Calculated properties

* monoclinic La-Ag-Ga compound La8AgGa2 in No. 12: GGA-PBEsol lowest optical phonon at the zone centre (negative if imaginary) 24.59 cm⁻¹
* Fe8Ga in I4/mmm, (110) surface, 17.9 Å film: r²SCAN mean distance to the nearest neighbour 2.467 Å, distance between the film's outermost nuclei 16.29 Å, shortest distance between two atoms 2.437 Å
* tetragonal gadolinium oxytelluride (Gd2O2Te) in No. 139, (101)-oriented surface, 3.7 Å film: GGA-PBEsol ionization energy 3.47 eV
* rhombohedral Fe-Co-Ni compound FeCo2Ni4 in No. 160: r²SCAN volume 10.7 Å³ per atom
* hexagonal copper indium antimonide CuIn6Sb2(10-10) surface in No. 189, 13.6 Å film: BEEF-vdW (remark: doubtful: it includes the strain energy of another functional's geometry) surface energy 0.35 J/m²
* monoclinic Sn5Ge4Si in No. 8: MS1 density of states within about 0.4 eV of the Fermi level 0.063 states/eV per atom
* monoclinic Cd4SnGeO8 in No. 12, neutral hydrogen interstitial (H_i), 28-atom cell, from the pure elements: BEEF-vdW (remark: doubtful: it includes the strain energy of another functional's geometry) formation energy 0.52 eV
* tetragonal Ta-V-W compound TaVW4 in No. 123, neutral tungsten vacancy (Vac_W) (next to 4 Ta, 1 V and 9 W), 24-atom cell: HSE density of states within about 0.4 eV of the Fermi level 0.513 states/eV per atom